First-principles data

r2SCAN meta-GGA run on Tm-Ni-Al compound Tm3Ni3Al (space group Cmcm) finished: bulk modulus = 98 GPa
r2SCAN, intrinsic part, bands filled at 300 K run on calcium ruthenium germanide CaRu2Ge2 (space group I4/mmm) finished: r²SCAN intrinsic SHC for a spin current polarized along its flow direction = 71 ħ/e S/cm, spin Hall conductivity σSH from the r2SCAN meta-GGA = 110 ħ/e S/cm
r2SCANh run on CuBaSiTe3 (space group Pc) finished: heat of formation = -0.9 eV/atom
the bands' velocities (r2SCAN, with PBEsol's spin-orbit correction) run on titanium tungsten boride TiWB2 (space group Pmc21), spin-orbit: if heavy finished: bare plasma frequency from the r2SCAN functional, after any correction for spin-orbit effects = 3.14 eV
r2SCAN meta-GGA run on sodium indium selenide NaInSe2 (space group R-3m), (10-17) slab finished: surface energy = 0.3 J m-2
r2SCAN meta-GGA run on scandium zirconium nitride Sc3ZrN4 (space group Pm-3m) finished: heat of formation = -2.2 eV/atom
r2SCAN+rVV10 run on BiInTe2 (space group R-3m) finished: heat of formation = -0.3 eV/atom
r2SCAN, from the Fermi surface run on AuPb3 (space group Pm-3m) finished: directionally averaged Drude plasma energy = 6.66 eV
r2SCAN meta-GGA run on strontium iridium nitride Sr3IrN3 (space group P63/m) finished: mean atomic volume = 19 Å3/atom
r2SCAN meta-GGA run on zinc tungsten nitride Zn3WN4 (space group Pmn21) finished: heat of formation = -0.4 eV/atom
r2SCAN+rVV10 run on CaGa2S4 (calcium thiogallate) (space group R-3m) finished: density = 3.27 g cm⁻³, signed distance to the hull of all other phases (positive above) = 109 meV per atom, atomisation energy per atom = 4.16 eV/atom
HSE06 hybrid DFT run on potassium gold selenide KAuSe2 (space group P4/mbm) finished: calculated bandgap energy = 1.6 eV
Boltzmann equation in the hybrid HSE06 run on magnesium vanadium oxide Mg4VO5 (space group R-3m), temperature: 300 finished: mode-averaged relative phonon linewidth ⟨Γ/ω⟩ (HSE06 + BTE, 300 K) = 0.77 %, κC/(κP + κC) at 300 K (phonon BTE, HSE06) = 2.08 %
r2SCAN meta-GGA run on VK2Te3O12 (10-14) (space group R-3m) finished: surface energy = 0.7 J m-2
r2SCAN meta-GGA run on Sr-Ir compound Sr3Ir (space group Cmcm) finished: heat of formation = -0.2 eV/atom
r2SCAN+rVV10 run on TlAsO2 (space group Pca21) finished: heat of formation = -1.2 eV/atom